AgZn₂InS₄ (Pmn2₁), temperature: 900, bands: hse06, carriers: holes, doping: 19; perturbation theory (r2SCAN); ε_∞ used in AMSET 5.9